PBEsol predicts that GaScO3 (space group R-3) has a bulk modulus B of 201 GPa.

PBE+D3 predicts that a sheet of Bi2Sb2Se3Te3 (space group C2/m) (2 layers) has a VBM depth below vacuum of 5.10 eV.

PBEsol gives a two-dimensional crystal of hexagonal niobium disulfide (NbS2) (space group P63mc) (4 ML) a mean density of states in a window of roughly ±0.2 eV centred on EF of 0.566 states/eV per atom.

In experiments on bulk GaAs (F-43m), the band gap is 1.43 eV (bulk). HSE06@PBE predicts that ZB gallium arsenide(110) surface (8.2 Å thick) has a calculated minimum direct band gap of 1.739 eV.

vdW-DF2 predicts that Al substituting for Si (site 2 of 4) in Ir2PtNiSi4 (space group Pm) (1 in 16) (remark: doubtful: it includes the strain energy of another functional's geometry) has a ΔE_sub of -0.77 eV.

mBJ gives tetragonal ordered ZnS0.5Se0.5 (space group P-4m2) a calculated max. energy gap near EF of 3.195 eV and a calculated ε(lowest unoccupied) − ε(highest occupied) of 3.195 eV.

r2SCAN predicts that a neutral N interstitial in Hf4CN3 (space group Pm-3m) (32-atom cell) has a mean density of states in a window of roughly ±0.4 eV centred on EF of 0.242 states/eV per atom.

PBE predicts that cubic PdAu(110) surface (space group Pm-3m) (9.1 Å thick) has a vacuum work function of 5.28 eV.

PET-MAD-S 1.6 (machine-learned potential) predicts that a neutral Se interstitial in 1T-PtSe2 (space group P-3m1) (under +1.6% of biaxial strain in the (0001) plane, 27-atom cell, Pt-rich) (remark: doubtful: it includes the strain energy of another functional's geometry) has a formation enthalpy of 4.15 eV.

PBEsol+D3 predicts that a two-dimensional crystal of SnGeSSe3 (remark: doubtful) has a VBM depth below vacuum of 5.67 eV.

PBE predicts that monoclinic TiNbO4 (space group Cm) (remark: doubtful) has a mean density of states in a window of roughly ±0.4 eV centred on EF of 0.417 states/eV per atom.

Experimentally, undoped PbF2 (cubic, Fm-3m) has a band gap of 5.0 eV. HSE06 gives Bi substituting for Pb in PbF2 (space group R-3m) (under -3% of biaxial strain in the (111) plane, 25% Bi) a calculated max. energy gap near EF of 3.911 eV, a calculated ε(lowest unoccupied) − ε(highest occupied) of 0.822 eV, a total magnetization of the cell of 1 μ_B and a maximum local spin moment of 0.583 μ_B.

LDA gives a two-dimensional crystal of monoclinic WMo2ReS8 (space group Pm) (1 layer thick) (remark: doubtful: it includes the strain energy of another functional's geometry) an E_f of -0.86 eV atom⁻¹.

r2SCAN+D3(BJ) predicts that the neutral point defect Vac_Se (next to 3 Ge) in trigonal ordered Sn0.5Ge0.5Se2 (space group P-3m1) (periodic cell with 24 atoms) has a mean density of states in a window of roughly ±0.4 eV centred on EF of 0.215 states/eV per atom.

HSE06 predicts that the point defect Ce_Si (site 2 of 2) in tetragonal ordered Ge0.5Si2.5N4 (space group I-4) (1 out of 10) has a calculated max. energy gap near EF of 2.482 eV and a calculated ε(lowest unoccupied) − ε(highest occupied) of 2.482 eV.

PBE gives the point defect Ag_Cu (site 1 of 2) in tetragonal Cu2ZnHfS4 (space group I-4) (1 out of 8) a ΔE_sub of 0.27 eV.